Compound & System & Functional & Remark & Quadrupole coupling C_Q of ⁶⁷Zn [MHz] \\
\hline
a-InGaZnO$_4$ at a low density of 5.24 g/cm³ & Zn atom (bonded to 3 O; to 4 O without the defect; 2.59 Å from the defect) at an O vacancy holding two H (charge +2; as one H on metal and a hydroxyl; the missing O was bonded to 2 Ga and 1 Zn; nearest metals Ga at 1.9 Å, Ga at 1.9 Å, Zn at 2.6 Å, In at 3.6 Å and Ga at 3.8 Å) & HSE06 on r²SCAN geometries & such values missed their lab check; a learned potential made the glass & 53.9 \\